First-principles data

At the r²SCAN+SOC level, a sheet of ZrSnSSe3 (remark: doubtful) shows a CBM depth below vacuum of 5.96 eV.
At the GGA-PBE level, a sheet of MoSeTe (+1.5% uniaxial strain in its plane, at right angles to a shortest lattice vector, other dimensions held) (remark: doubtful) shows a CBM depth below vacuum of 4.31 eV.
According to GGA-PBE, a two-dimensional (2D) nanosheet of HfZrSeS₃O₂ (remark: doubtful) has a CBM depth below vacuum of 4.01 eV.
According to PBE+SOC, a two-dimensional (2D) nanosheet of InS has a CBM depth below vacuum of 4.10 eV.